DFT results

r2SCAN+rVV10//rev-vdW-DF2 run on Cl-precovered Mo(110) (5.3 Cl per nm²) with adsorbed CH3O, 1.12 nm² of surface per periodic cell (remark: the same calculation in rev-vdW-DF2 missed its lab check on clean surfaces) finished: E_form (ref. CH4(g), H2O(g), H2(g)) = -0.21 eV, shift in adsorption energy vs. the clean surface (positive if weaker) = 0.36 eV
r2SCAN+rVV10//rev-vdW-DF2 run on HCOOH* dissociation to COOH* and H* on the Ru(10-15) surface at a Cp precoverage of 1.8 nm⁻², 1.69 nm² of surface per periodic cell (remark: the same calculation in rev-vdW-DF2 missed its lab check on clean surfaces' barriers; any barrier to entering the layer is left out; no saddle, as the path falls straight to the products) finished: E_max of the proposed path vs. gas-phase reactant = -1.42 eV
rev-vdW-DF2//r2SCAN+rVV10 run on amorphous SiO2 with 4.1 OH per nm², reaction O-H* + O-BH2* → (O)2BH* + H2 (later ligand exchange; following O-H* + BH3 → O-BH2* + H2; the grafted B is bonded to one O and one OH of the surface), 1.45 nm² cell (remark: r2SCAN+rVV10 missed its lab check on barriers; one patch of a glass that a learned potential made) finished: activation energy Ea = 0.97 eV, reverse activation barrier Ea,r with respect to the adsorbed products = 1.98 eV
HSE06//r2SCAN+rVV10 run on Ge(111):H (one H per top Ge atom) after 2.4 nm⁻² of the H is displaced by Br, removal of one surface atom as GeBr(g), simulation cell with a 1.25 nm² cross-section parallel to the surface (remark: not checked against measurements; an upper bound) finished: lowest removal energy found among the sites, with any ligands supplied by the surface = 4.81 eV
r2SCAN ΔSCF run on wurtzite GaN (P63mc), F on N's site next to In on Ga's site, charge 0, atom: N with 3 Ga at 1.90 to 1.92 Å and 1 In at 2.18 Å, 2.2 Å from the defect (remark: such values missed their lab check) finished: N 1s core-electron binding energy shift (ΔCEBE) relative to the pristine lattice = -0.58 eV, initial-state component of the nitrogen 1s XPS chemical shift, referenced to the defect-free host = -0.48 eV, final-state term of the N 1s CLS (referenced to the defect-free bulk) = -0.10 eV
r2SCAN+rVV10 run on amorphous phase of ZrO2, reaction Zr-O + HBr → Zr-Br + H-O of one molecule with one Zr-O bond, attack on Zr bonded to 7 O, cleaving one typical 2.18 Å bond to O that links 3 Zr, at 102° and 103° to that bond (remark: a learned potential made the glass; other bonds change too; the attacked bond doesn't fully break) finished: ZPE correction to the barrier measured from the separated reactants (free gas and empty glass) = 0.08 eV, zero-point vibrational energy correction to the reaction energy (isolated molecule and bare glass as reactants) = 0.17 eV
RPBE + transition-state theory with r2SCAN vibrations run on Al3Hf (I4/mmm), D0_22 structure, 0.2 at.% excess Al (remark: the same calculation in r2SCAN missed its lab check on diffusion in compounds; a lower path may exist) finished: Ea(Hf, ⊥ c, 300 °C) for net transport, non-tracer = 2.95 eV, log10 D of Hf (D in cm²/s, net transport, not tracer) at 100 °C, perpendicular to the c axis = -42.6, log10 D of Hf (D in cm²/s, net transport, not tracer) at 300 °C, perpendicular to the c axis = -28.9, log10 D of Hf (D in cm²/s, net transport, not tracer) at 400 °C, perpendicular to the c axis = -25.0
GGA-PBEsol run on β-Si3N4(10-10) with 4.5 NH2 and 4.5 NH per nm², band of the C-H stretch of CH3 bonded to N (the lower in wavenumber of 2 such; 3 modes per cell) at the reacting site after the step N-H* + Hf(NMe2)4 → N-Hf(NMe2)3* + HNMe2, 1.3 nm² cell (remark: not checked against measurements; the product may have lower forms) finished: infrared intensity I⊥ (per cell, field perpendicular to the surface plane) = 32 km/mol
r²SCAN run on Ta2N (P-3m1), free-standing 2.94 nm thick (0001) film, 18 atomic layers, both faces Ta-terminated and cut 1.26 Å above the next N layer finished: Fermi-level DOS per atom = 0.447 states/(eV atom)
LAK with a full core hole on r2SCAN geometries run on amorphous phase of In-Ga-Zn-O with 4:2:3 cation stoichiometry, O atom (neighbours Zn at 2.03 Å (which has 4 O), Zn at 2.09 Å (4 O), In at 2.10 Å (6 O), In at 2.20 Å (6 O)), sample 5, generated by quenching, no defect introduced, smeared by 1 eV, energy axis anchored to the peak position measured for ZnO (remark: such values missed their lab check; a learned potential made the glass) finished: oxygen K-edge XAS onset (0.25 Mb cross-section threshold) = 531.75 eV, centre of gravity of the oxygen K-edge X-ray absorption spectrum over 528–548 eV = 538.22 eV, oxygen K-edge absorption peak energy (1st of 2 peaks) = 533.8 eV, O K-edge XAS peak position (peak 2 of 2) = 538.1 eV
HSE run on an interstitial O2 molecule in amorphous In-Ga-Zn oxide (In:Ga:Zn = 5:1:3), mean over sites beside voids (remark: a learned potential made the glass; not checked against measurements, and a related check on crystals missed) finished: charge-state transition level (2−/0) under the CBM = 0.37 eV, charge-state transition level (−/0) under the CBM = 0.59 eV
r²SCAN run on Al3Sc (Pm-3m), Zr migration by the vacancy mechanism, starting from Zr on Al's site and a vacancy of Al, whose lowest pair has Zr moved to Sc's site (remark: not checked against measurements; the host rearranges differently round the pair and the lone vacancy) finished: solute–vacancy binding energy (positive = attractive) = 0.61 eV
r2SCAN+rVV10 run on initially pristine α-Al2O3(0001) with HBr adsorbed at 7.3 nm⁻², removal of one surface atom as AlBr3(g), simulation cell with a 1.37 nm² cross-section parallel to the surface (remark: not checked against measurements; a rebuilt layer, which a real surface needn't reach; an upper bound) finished: lowest removal energy found among the sites, with any ligands supplied by the surface = 1.04 eV
r2SCAN with half a core hole run on amorphous phase of In-Ga-Zn-O with 1:4:1 cation stoichiometry, O atom (neighbours Ga at 1.83 Å (which has 4 O), Ga at 1.85 Å (4 O), In at 2.24 Å (5 O); 2.34 Å from the defect) at an O vacancy (charge +2; the missing O was bonded to 2 Ga and 1 Zn; nearest metals Ga at 2.1 Å, Ga at 2.4 Å, Ga at 2.8 Å, Ga at 3.0 Å and Zn at 3.2 Å), smeared by 1 eV, energy axis anchored to the peak position measured for ZnO (remark: not checked against measurements; a learned potential made the glass) finished: O K-edge absorption intensity at the top of peak 1 of 2 (as a cross section) = 0.95 Mb, σ_peak (O K-edge, 2nd of 2 peaks) = 1.11 Mb
collision-limit rate theory on PBE0-D3(BJ)//ωB97X-D3(BJ) run on gas-phase ligand exchange Ti(N(CH3)2)2Cl2 + BH3 → TiH(N(CH3)2)2Cl + BH2Cl (remark: not checked against measurements; no saddle was found, and the real rate may be far lower) finished: log10 rate constant (upper bound, cm3 molecule-1 s-1, 100 °C, high-P limit) = -21.5, log10 rate constant (upper bound, cm3 molecule-1 s-1, 200 °C, high-P limit) = -18.7, log10 rate constant (upper bound, cm3 molecule-1 s-1, 300 °C, high-P limit) = -16.8, log10 rate constant (upper bound, cm3 molecule-1 s-1, 400 °C, high-P limit) = -15.5
r2SCAN+rVV10 run on (2×1) reconstruction of clean Si(001), band of the antisymmetric stretch of H bonded to Si and Sn (one mode per cell) at the reacting site after the step SnH4(g) → SnH3* + H* (at neighbouring atoms of two dimers in one row (bare Si and bare Ge)), cell covering 2.4 square nanometres (remark: the product may have lower forms) finished: harmonic wavenumber = 1394 1/cm, vibrational wavenumber in the harmonic approximation with hydrogen exchanged for deuterium = 986 1/cm
r²SCAN run on zinc-blende ZnSe (F-43m), interstitial H, charge +1 (remark: such values missed their lab check, which had only other elements) finished: initial-state Zn 2p core-level binding energy shift relative to the pristine crystal for an atom 4.3 Å from the defect center = 0.35 eV
PBEsol on HSE06 geometries run on 4H-silicon carbide (P63mc), F_C–Mg_Si complex, 4H polytype, charge 0, spin 1/2, on the hexagonal site of C and the quasi-cubic site of Si, about C1 symmetry, nucleus: Si with 4 C at 1.87 to 1.90 Å, 3.11 Å from the atom with the most spin (remark: this charge is never the stable one) finished: spin-up minus spin-down electron count in the atom's Voronoi cell = 0.011 electrons
HSE06 ΔSCF run on orthorhombic Hf0.5Zr0.5O2(100) slab supported on non-crystalline SiO2, O atom (bonded to 1 H at 0.98 Å, 1 Si at 1.67 Å and 1 Hf at 2.35 Å; bonded to the added H; 0.5 Å into the amorphous SiO2 from the interface) at an O vacancy with added 2 H (charge +4; 0.7 Å into the amorphous SiO2 from the interface) in a stack (remark: atoms' shifts narrowly missed their lab check; one small model of the interface; the alloy is an ordered stand-in; the passivant doesn't stay bonded at the defect) finished: O 1s CLS vs. the same atom with the defect absent = 3.26 eV
GGA-PBEsol run on a single Fe adatom on Ta(100) (remark: the same calculation in r2SCAN+rVV10 missed its lab check on barriers; functionals disagree on its spin) finished: lowest hopping diffusion barrier = 1.255 eV
GGA-PBEsol run on aluminum (Al) (Fm-3m), randomly distributed Ir_Al substitutional defects, concentration of 2.9 per 100 host sites finished: d_min(Ir–Ir) = 3.09 Å, d_min(Ir–Al) = 2.63 Å, d_min(Al–Al) = 2.64 Å
HISS run on wurtzite AlN (P63mc), Be on Al's site next to a vacancy of N, net spin 0 μB at charge +2 and 1 μB at charge +1 (remark: such values missed their lab check) finished: emission linewidth at 0 K for electron capture by the +2 charge state = 0.57 eV
HSE06-D3(BJ) on r2SCAN+rVV10 geometries run on parallel bilayer of CdCl2 midway between AbC AbC and AbC BcA stacking, stacking notation starts at the bottom, capitals mark anions (remark: not checked against measurements; sensitive to the layer spacing, which this method didn't relax) finished: ΔE relative to AbC AbC stacking = 14.82 meV per unit cell
ωB97X-D3(BJ) run on gas-phase ligand exchange Ti(CH3)2Cp2 + Zn(C2H5)2 → Ti(C2H5)(CH3)Cp2 + Zn(C2H5)(CH3) finished: r(Ti–C) of the reacting bond in the first reactant = 2.14 Å, Mayer bond order in reactant 1 of the Ti–C bond involved in the reaction = 1.11, q(Ti) (Hirshfeld, reactant 1) = 0.34 e, Zn–C bond length (reacting bond, second reactant) = 1.96 Å, Zn–C Mayer bond order in the second reactant (reacting bond) = 0.97, Hirshfeld (stockholder) charge of zinc in the second reactant = 0.48 e